DFT results

Within G₀W₀@r²SCAN (with r²SCAN's spin-orbit coupling added), Ca1 Ge1 Sr1 (Pnma, no. 62) is found to have a calculated min. direct gap (G0W0, incl. SOC) of 1.03 eV and a calculated difference between the direct and fundamental band gaps (G0W0+SOC) of 0.02 eV.